{"compound": "Ti(CH3CH(CH3)O)2N adsorbed on N/Ti-terminated TiN(100)", "method": "rev-vdW-DF2", "d(Ti_ads–N_surf), shortest [Å]": 1.95, "shortest Ti_ads–Ti_surf distance [Å]": 2.72, "d(O_ads–Ti_surf), shortest [Å]": 2.16, "d(N_ads–Ti_surf), shortest [Å]": 1.88, "d(C–C) in the adsorbate [Å]": 1.52, "adsorbate Ti–O bond length [Å]": 1.99}